Crystal; Symmetry; System; Theory; Result
KScHf2O6; Amm2; -; r2SCAN meta-GGA; d_max from Sc to its first coordination shell 1.968 angstrom
YSc6InN8; C2/m; at 6 GPa; DFT (PBE); "d_max from Sc to its first coordination shell 2.308 angstrom; volumetric strain -2.977 %"
O8 Sc1 Ta2 Y1; P2; under biaxial strain of +1% in the (001) plane; DFT (PBEsol); "d_max from Sc to its first coordination shell 2.213 angstrom; perpendicular strain ε_⊥ along the (001) normal -0.738 %"
ScPb2TaO6; Pmm2; -1% biaxial strain in the (001) plane; DFT (PBEsol); "d_max from Sc to its first coordination shell 2.236 angstrom; perpendicular strain ε_⊥ along the (001) normal 1.448 %"
ScTaO4; Cmc21; +1.2% uniaxial strain along [100]; r2SCAN meta-GGA; "d_max from Sc to its first coordination shell 2.562 angstrom; strain averaged over the two transverse directions -0.462 %"
Sc7InN8; C2/m; +0.75% uniaxial strain along [010]; DFT (PBE); "d_max from Sc to its first coordination shell 2.288 angstrom; strain averaged over the two transverse directions -0.177 %"
Al1 Ga1 O6 Sc2; Cm; under uniaxial strain of -1% in the [010] direction; r2SCAN meta-GGA; "d_max from Sc to its first coordination shell 2.240 angstrom; strain averaged over the two transverse directions 0.206 %"
B2 N3 Sc1; Cm; under biaxial strain of +1% in the (001) plane; DFT (PBE); "d_max from Sc to its first coordination shell 2.119 angstrom; perpendicular strain ε_⊥ along the (001) normal -0.475 %"